Task: estimate the r2SCAN, quasi-harmonic to first order result for Ga2TeS2 (space group I41md, #109).
Answer: r2SCAN-calculated average linear thermal expansivity at T = 300 K 9.3 ppm/°C, mean linear CTE (300–1000 K, r2SCAN) 10.0 ppm/°C, mode-averaged Grüneisen parameter at 300 K calculated with the r²SCAN functional 0.58 and (∂P/∂T)_V at 300 K (r2SCAN) 0.83 MPa/K

Q: What does r2SCAN, quasi-harmonic to first order give for Ni2GeO4 (space group Fd-3m)?
A: The r2SCAN-calculated average linear thermal expansivity at T = 300 K is 5.9 ppm/°C, the mean linear CTE (300–1000 K, r2SCAN) is 7.5 ppm/°C, the mode-averaged Grüneisen parameter at 300 K calculated with the r²SCAN functional is 1.18 and the (∂P/∂T)_V at 300 K (r2SCAN) is 3.65 MPa/K.